DFT results

ωB97M-V (Psi4) gives the formation of H3Si–BF–SiH3 from BF and H3Si–SiH3 by insertion an energy of reaction of -137.56 kJ mol⁻¹ and a singlet–triplet gap of the inserting species of 360.51 kJ mol⁻¹.